* Pt3Sn in P63/mmc, (10-10) face, 9.8 Å slab: DFT-r2SCAN nearest-neighbor distance averaged over all atoms 2.766 Å, geometric slab thickness excluding atomic radii 8.165 Å, minimum interatomic distance 2.716 Å
* CoGe2Zr3 in Pnma, (100) face, 10.6 Å slab: HSEsol WF 4.10 eV
* Al8C3N4 in R-3m, nitrogen-site hydrogen (site 2 of 2), 1 in every 12 substituted: DFT-r2SCAN (remark: doubtful) energy of substitution 5.18 eV
* As2CaSb2Sr7 in Immm, two solute atoms near each other: rev-vdW-DF2 DOS within ~0.4 eV of E_F 0.503 states/eV per atom